- tetragonal MgMnGaO4 (space group P4_122): r2SCAN+U in-plane (ab) electron effective mass 3.2 m₀
- monoclinic CaGd2Po4 (space group P2/m): r2SCAN+rVV10 electron effective mass along b 0.29 m₀, conduction-band effective mass along the [101] axis 0.31 m₀, conduction-band effective mass along the [10−1] axis 2.3 m₀
- tetragonal AgMn2InSe4 (space group I-42m): r2SCAN+rVV10 in-plane (ab) electron effective mass 0.24 m₀, electron m* (∥ c) 0.29 m₀
- orthorhombic Ag2SiO3 (space group P2_12_12_1): r²SCAN electron m* (∥ c) 0.43 m₀, electron effective mass along a 0.51 m₀, electron effective mass along b 0.62 m₀
- orthorhombic KAuTe (space group Pmma): r2SCAN+rVV10 electron effective mass along a 0.25 m₀, electron m* (∥ c) 0.92 m₀, electron effective mass along b 1.1 m₀
- monoclinic BaAg2SnSe2S2 (space group C2): r2SCAN+rVV10 electron effective mass at 3° from the c axis 0.21 m₀, electron effective mass along b 0.31 m₀, effective mass of conduction electrons along a direction inclined 3° to the reciprocal lattice vector a* 0.46 m₀
- monoclinic Cs2Zn2Si8O19 (space group C2): r²SCAN effective electron mass at 4° to the a direction 0.49 m₀, electron effective mass along b 0.50 m₀, electron effective mass at 4° from the normal to the ab plane 0.59 m₀
- monoclinic RbAgCoBr5 (space group C2/c): r2SCAN+U+rVV10 electron m* (∥ c) 0.38 m₀
- orthorhombic Li2MnGeSe4 (space group Pmn2_1): r²SCAN electron effective mass along a 0.63 m₀, electron m* (∥ c) 0.99 m₀, electron effective mass along b 5.2 m₀
- monoclinic FeTe2O5Br (space group P2_1/c): r2SCAN+U+rVV10 effective mass of conduction electrons along a direction inclined 9° to the reciprocal lattice vector a* 34 m₀
- trigonal Sc2In4O9 (space group P-3c1): r²SCAN in-plane (ab) electron effective mass 0.32 m₀, electron m* (∥ c) 0.36 m₀
- monoclinic RbScCr2O8 (space group C2/m): r²SCAN electron effective mass along b 1.1 m₀, electron effective mass perpendicular to the bc plane 1.6 m₀, electron m* (∥ c) 8.5 m₀